PBE+D3(BJ) run on SnCuO2 (space group P4mm) finished: formation energy from the elements = -0.79 eV atom⁻¹
revPBE run on WSi3C4 (space group P-43m) finished: mean atomic volume = 11.5 Å³ per atom